Simulation summary

* tetragonal Ca2InNi4Si3 (P-4m2): DFT (r2SCAN) interband ε2 (0.5 eV) 75, interband ε2 (0.75 eV) 52, interband ε2 (1 eV) 28, interband ε2 (1.25 eV) 23, interband ε2 (1.5 eV) 16, interband ε2 (2 eV) 11
* orthorhombic O5STi (Pnma): r²SCAN shifted to the HSE06 gap refractive index at 589 nm (along a) 1.85, refractive index at 589 nm (along b) 2.01, refractive index at 589 nm (along c) 1.88
* monoclinic CrSe4Zr2 (C2/m): DFT (r2SCAN) nearest neighbours (Cr–Se) 2.61 Å, nearest neighbours (Zr–Se) 2.69 Å
* rhombohedral LaPb2S6U (R3): r²SCAN+rVV10 electron mass (in the ab plane) 12 m_e, electron mass (along c) 11 m_e
* monoclinic Ir5PtRh4 (C2/m): DFT (r2SCAN) absorption of a small sphere in water (400 to 700 nm) 6.8 μm²/μm³, absorption of a small sphere in water (700 to 1350 nm) 1.6 μm²/μm³
* tetragonal AgAlI4 (I-4): r²SCAN+rVV10 shifted to the HSE06 gap refractive index at long wavelengths 2.04, electronic permittivity 4.17, refractive index at 589 nm 2.11, birefringence at long wavelengths 0.010, birefringence at 589 nm 0.009, Abbe number 21
* cubic Ac2AlGaO6 (Fm-3m): hybrid DFT (HSE06) calculated band gap 5.54 eV
* monoclinic InNaO8Se2 (C2/m): r²SCAN shifted to the HSE06 gap onset of direct absorption at 1 per μm 5.40 eV, calculated onset above band gap 0.91 eV, onset of direct absorption at 10 per μm 6.06 eV, direct absorption at 589 nm 0.00 per μm, efficiency of an ideal solar cell 0.5 μm thick by direct absorption 0.0 %